compound & space group & method & remark & result \\
\hline
ordered Cd$_{0.8}$Hg$_{0.2}$S$_{0.2}$Se$_{0.2}$Te$_{0.6}$ & Cm, #8 & r2SCAN meta-GGA & - & directional harmonic mean hole mass ⟨1/m$_h$*⟩⁻¹ 0.402 m_e; highest zone-center phonon frequency of the computed cell 255.6 cm^-1; Cd$_5$SSeTe$_3$–Hg$_5$SSeTe$_3$ mixing energy (Cm endmembers as reference) -10.82 meV atom⁻¹ \\
GaGeKS$_2$Se$_2$ & C2, #5 & HISS & - & directional harmonic mean hole mass ⟨1/m$_h$*⟩⁻¹ 1.739 m_e; highest zone-center phonon frequency of the computed cell 407.9 cm^-1; KGaGeS$_4$–KGaGeSe$_4$ mixing energy (I$\bar{4}$ endmembers as reference) 3.656 meV atom⁻¹ \\
SSe$_5$Sn$_3$ & P3m1, #156 & optPBE-vdW & - & directional harmonic mean hole mass ⟨1/m$_h$*⟩⁻¹ 0.557 m_e \\
Cd$_3$Mg$_3$Se$_5$Te & P3m1, #156 & r2SCAN meta-GGA & - & directional harmonic mean hole mass ⟨1/m$_h$*⟩⁻¹ 0.517 m_e \\
Ca$_2$MgSTe$_2$ & Immm, #71 & BEEF-vdW & - & directional harmonic mean hole mass ⟨1/m$_h$*⟩⁻¹ 0.663 m_e; polycrystalline shear modulus in the Voigt-Reuss-Hill approximation 26.62 GPa; aggregate Young's modulus Y (VRH) 65.67 GPa; VRH Poisson's ratio 0.234; longitudinal acoustic velocity (polycrystalline average) 4.489 km s⁻¹ \\
Cl$_2$I$_2$PbTl$_2$ & Cm, #8 & AM05 & doubtful & directional harmonic mean hole mass ⟨1/m$_h$*⟩⁻¹ 1.348 m_e \\
Zn4SeS3Br4 & P1 & GGA-PBEsol & - & directional harmonic mean hole mass ⟨1/m$_h$*⟩⁻¹ 0.903 m_e; polycrystalline shear modulus in the Voigt-Reuss-Hill approximation 12.67 GPa; aggregate Young's modulus Y (VRH) 30.94 GPa; VRH Poisson's ratio 0.221; longitudinal acoustic velocity (polycrystalline average) 2.853 km s⁻¹ \\
ordered TiPtGe$_{0.5}$Si$_{0.5}$ & R3m, #160 & EV93 & - & directional harmonic mean hole mass ⟨1/m$_h$*⟩⁻¹ 0.696 m_e \\